We ran PBE0-D3(BJ)//ωB97X-D3(BJ) on the gas-phase dissociative ionization e⁻ + ZrF(NMe2) → ZrF⁺ + NMe2 + 2 e⁻ (remark: not checked against measurements; a ground state's spin is unsure) and found that its thermochemical threshold energy at 0 K is 10.54 eV.